First-principles data

Crystal; Case; Functional; Remark; Result
bare surface of noncrystalline Al2O3; etch step NF3(g) → 2 F (each on 1 Al) + NF (on 2 Al and 2 O), with the surface's Al-O formed, and Al-O parted (NF3 breaking its N-F bond), 1.11 nm² cell; r2SCAN+rVV10; "one patch of a glass that a learned potential made; charges from the smooth valence density"; "net atomic charge of the reacting O in the TS from Bader analysis -1.61 e; net atomic charge of the reacting Al in the TS from Bader analysis 2.48 e; net atomic charge of the reacting N in the TS from Bader analysis 0.94 e; net atomic charge of the reacting F in the TS from Bader analysis -0.47 e"
α-cristobalite SiO2(101) surface with 4.9 single silanol groups/nm²; reaction O-H* + BCl3 + MeNH2 → O-BCl2* + MeNH2·HCl (first ligand exchange), 1.63 nm² cell; r2SCAN+rVV10; "the saddle covers only a later part of the step; charges from the smooth valence density"; "Bader charge QB (reacting O, TS) -1.63 e; Bader charge QB (reacting H, TS) 0.54 e; Bader charge QB (reacting B, TS) 2.13 e; Bader charge QB (reacting Cl, TS) -0.68 e; Bader charge QB (reacting N, TS) -1.26 e"